Calculated properties

| crystal | symmetry | case | method | remark | surface energy σ [J/m²] |
|---|---|---|---|---|---|
| ZrSi2-type HfGe2 | - | (001) facet, 7.5 Å slab | MACE-MPA-0 (machine-learned potential) | - | 1.37 |
| half-Heusler BiCoZr | - | (110) facet, 6.6 Å slab | SCAN | doubtful: it includes the strain energy of another functional's geometry | 1.70 |
| Be3MgO4 | Cm | (010) facet, 4.3 Å slab | PBEsol+D3(BJ) | doubtful: it includes the strain energy of another functional's geometry | 1.88 |
| ScYN2 | P4/mmm | (110) facet, 14.2 Å slab | PBE | - | 0.90 |